| Compound | Symmetry | Functional | Result |
|---|---|---|---|
| monoclinic Yb$_{2}$LuBiO$_{6}$ | #14 | r2SCAN | absolute value of the nuclear quadrupole coupling constant of bismuth 248 MHz; highest ν$_{NQR}$(Bi) 40.4 MHz |
| monoclinic Rb$_{2}$NaPaTe$_{4}$ | #10 | r²SCAN+rVV10 | EFG tensor eigenvalue V$_{zz}$ for Na 0.177 ×10²¹ V/m²; (V$_{xx}$ − V$_{yy}$)/V$_{zz}$ at the Na site 0.55; absolute value of the nuclear quadrupole coupling constant of sodium 0.446 MHz; highest ν$_{NQR}$(Na) 0.234 MHz; EFG tensor eigenvalue V$_{zz}$ for Pa -24.2 ×10²¹ V/m²; (V$_{xx}$ − V$_{yy}$)/V$_{zz}$ at the Pa site 0.61 |
| orthorhombic ScIr$_{2}$Ga$_{3}$ | #63 | r2SCAN | ratio of absorption cross-section to particle volume for a small sphere suspended in water at wavelengths of 400 to 700 nm 17 μm²/μm³; ratio of absorption cross-section to particle volume for a small sphere suspended in water at wavelengths of 700 to 1350 nm 5.4 μm²/μm³ |
| CsAgSrCl4 | P21/m | r²SCAN + SOC | E$_{g}$ (r2SCAN+SOC) 3.87 eV |